DFT results

## gas-phase electron-impact dissociative ionization e + Nb(SiH3)F4 → Nb(SiH3)F3⁺ + F + 2e
r²SCAN-D4//ωB97X-D3(BJ) results
remark: not checked against measurements; a ground state's spin is unsure
thermodynamic energy threshold E_thr at 0 K: 13.14 eV

## clean Ni(110) surface after uptake of 2.9 H atoms/nm², reaction 1/2 H2(g) → H(surface), 0.68 nm² supercell
rev-vdW-DF2//r²SCAN+rVV10 results
remark: r2SCAN+rVV10 missed its lab check; its electronic state is in doubt
ΔE_r averaged over coverage from 0 to this value: -0.41 eV
mean differential reaction energy over the coverage step from 1.5 per nm² to this coverage: -0.44 eV